Simulation summary

r2SCAN run on CeTh2N4 (Pbam) finished: electron effective mass along [001] = 3.1 m₀, electron m* (∥ b) = 4.5 m₀, m_e* along a = 12 m₀
r²SCAN+rVV10 run on C9H14ClNO4S2 (P-1) finished: m_e* along a = 1.5 m₀, electron effective mass at 11° from the b axis = 8.9 m₀
r2SCAN run on Ba2LaBiO6 (C2/m) finished: m_e* at 16° from the (100) plane normal = 0.45 m₀, m_e* (16° from [001]) = 0.53 m₀, electron m* (∥ b) = 0.53 m₀
r²SCAN+U run on Y2CoMnO6 (P2_1/c) finished: electron m* (∥ b) = 1.9 m₀, effective electron mass along c* = 2.1 m₀, m_e* along a = 4.4 m₀
r²SCAN+rVV10 run on Nd2GeCl2 (P-3m1) finished: in-plane electron effective mass m*_ab = 0.22 m₀, electron effective mass along [001] = 0.75 m₀
r²SCAN+rVV10 run on K3H2I (P-3m1) finished: in-plane electron effective mass m*_ab = 0.57 m₀, electron effective mass along [001] = 0.61 m₀
r²SCAN+rVV10 run on CaSeO3·6H2O (R3) finished: in-plane electron effective mass m*_ab = 5.7 m₀, electron effective mass along [001] = 1.9 m₀
r²SCAN+U run on NaV2O4 (C2/c) finished: electron effective mass along [001] = 2.4 m₀, electron m* (∥ b) = 3.3 m₀
r²SCAN+rVV10 run on Rb2GeP2 (Ibam) finished: electron effective mass along [001] = 0.49 m₀, m_e* along a = 1.8 m₀, electron m* (∥ b) = 6.2 m₀
r²SCAN+rVV10 run on RbUBr6 (R-3) finished: in-plane electron effective mass m*_ab = 9.1 m₀, electron effective mass along [001] = 4.7 m₀
r²SCAN+rVV10 run on C12H12AgK5N2O22S4 (P-1) finished: electron m* at 3° relative to the a axis = 10 m₀, m_e* (4° from c*) = 14 m₀
r²SCAN+rVV10 run on CsPr2Ag3Te5 (Cmcm) finished: m_e* along a = 0.24 m₀, electron m* (∥ b) = 1.1 m₀, electron effective mass along [001] = 1.2 m₀
r²SCAN+rVV10 run on Fr3Ca2Cl7 (I4/mmm) finished: in-plane electron effective mass m*_ab = 0.40 m₀, electron effective mass along [001] = 0.53 m₀
r2SCAN run on Ca2Cu3O5 (Cmmm) finished: m_e* along a = 1.1 m₀, electron m* (∥ b) = 5.4 m₀, electron effective mass along [001] = 11 m₀
r²SCAN+rVV10 run on C12H24N3O12Tb (R3) finished: in-plane electron effective mass m*_ab = 16 m₀, electron effective mass along [001] = 5.6 m₀
r²SCAN+rVV10 run on C15H16Cl2N2Pd (P-1) finished: electron effective mass at 5° from the b axis = 4.7 m₀, electron m* at 26° relative to the a axis = 31 m₀
r²SCAN+U+rVV10 run on RbTl2MnBr6 (P1) finished: effective electron mass at 6° to the [10−1] direction = 1.0 m₀, effective electron mass at 18° to the [111] direction = 4.7 m₀, m_e* at 22° from the (010) plane normal = 27 m₀
r²SCAN+rVV10 run on C12H8N4O14Pr2 (C2/c) finished: m_e* (6° from [001]) = 7.2 m₀, electron m* (∥ b) = 12 m₀, m_e* at 6° from the (100) plane normal = 22 m₀
r²SCAN+rVV10 run on C20H18N8NiS4 (P-1) finished: m_e* (3° from [001]) = 2.1 m₀, electron effective mass at 19° from the b axis = 30 m₀
r²SCAN+rVV10 run on Rb2Tl2S3 (C2/m) finished: electron m* (∥ b) = 0.47 m₀, m_e* (20° from c*) = 0.55 m₀, effective electron mass m*_e (∥ [10−1]) = 1.4 m₀
r²SCAN+rVV10 run on Rb2NiPt2Se4 (Fmmm) finished: electron effective mass along [001] = 0.49 m₀, electron m* (∥ b) = 1.5 m₀, m_e* along a = 3.1 m₀
r²SCAN+U run on NiTeF6 (R-3) finished: in-plane electron effective mass m*_ab = 5.2 m₀, electron effective mass along [001] = 4.4 m₀
r2SCAN run on La6WO12 (R-3) finished: in-plane electron effective mass m*_ab = 12 m₀, electron effective mass along [001] = 11 m₀
r²SCAN+rVV10 run on LaScTe3 (Pnma) finished: m_e* along a = 0.93 m₀, electron m* (∥ b) = 1.6 m₀, electron effective mass along [001] = 1.9 m₀
r²SCAN+rVV10 run on MgTe (P4_2/mnm) finished: in-plane electron effective mass m*_ab = 0.22 m₀, electron effective mass along [001] = 0.20 m₀
r²SCAN+rVV10 run on CsNa2SbBr6 (R3) finished: in-plane electron effective mass m*_ab = 8.5 m₀, electron effective mass along [001] = 31 m₀
r²SCAN+rVV10 run on C8H8ClN3O5Ru (P-1) finished: m_e* along a = 2.4 m₀
r²SCAN+rVV10 run on NaTl2PS4 (I-42m) finished: in-plane electron effective mass m*_ab = 1.4 m₀, electron effective mass along [001] = 0.32 m₀
r2SCAN run on RaAmO3 (R-3c) finished: in-plane electron effective mass m*_ab = 3.1 m₀, electron effective mass along [001] = 3.1 m₀
r2SCAN run on LiPtInO4 (Imma) finished: electron effective mass along [001] = 0.54 m₀, electron m* (∥ b) = 0.67 m₀, m_e* along a = 0.82 m₀
r2SCAN run on In3HfF9 (Cc) finished: m_e* (4° from [001]) = 0.97 m₀, electron m* (∥ b) = 2.2 m₀, m_e* at 4° from the (100) plane normal = 21 m₀
r2SCAN run on Li2SnP2O7 (P-1) finished: effective electron mass at 12° to the [1−10] direction = 0.77 m₀, effective electron mass at 10° to the [10−1] direction = 0.93 m₀, effective electron mass at 7° to the [111] direction = 1.6 m₀